Simulation summary

Sr₅Ga₂Sn₅ [C2/m, No. 12] / r2SCAN meta-GGA / nearest neighbours (Ga–Sn) 2.64 Å / nearest neighbours (Sn–Sn) 3.22 Å / nearest neighbours (Sr–Ga) 3.40 Å / nearest neighbours (Sr–Sn) 3.44 Å
Ca₄RuZn [C2/c, No. 15] / r2SCAN meta-GGA / interband ε2 (0.5 eV) 63 / interband ε2 (0.75 eV) 43 / interband ε2 (1 eV) 33 / interband ε2 (1.25 eV) 27 / interband ε2 (1.5 eV) 21 / interband ε2 (2 eV) 11
scheelite TmVO₄ / r2SCAN meta-GGA / shear modulus 68.4 GPa / Young's modulus 181 GPa / Poisson ratio 0.32 / density 6.94 g/cm³ / hydrostatic bulk modulus 167 GPa / universal anisotropy index 0.45
K₃InF₆ [Pn3̄, No. 201] / r²SCAN+SOC / valence spin splitting 0.00 meV / valence spin splitting coefficient α 0.00 eV Å / conduction spin splitting 0.00 meV / conduction spin splitting coefficient α 0.00 eV Å